With HSE06 on r²SCAN geometries, we obtain for interstitial Mo at the perfect screw dislocation in Si (Fd-3m) (Burgers vector 1/2⟨110⟩, line along ⟨110⟩, core structure: glide set, reconstructed with a double period, one defect per 15.4 Å of line) (remark: not checked against measurements) a lowest-formation-energy charge state in the dislocation core, EF at midgap of 0.00 e, a most stable charge state in the bulk with the Fermi level at mid-gap of 0.00 e and an ε(+1/0) − E_VBM in the bulk of 0.31 eV.

With r²SCAN+rVV10 on r²SCAN geometries, we obtain for an Zn atom dissolved interstitially in amorphous SiBCN with 8% H content (EF = E_CBM − Eg/2) (remark: not checked against measurements; the glass is a bond-switching model; no lower charge was tried; the guest binds to a flaw of the glass in some cells) a most stable charge state of 0.00 e.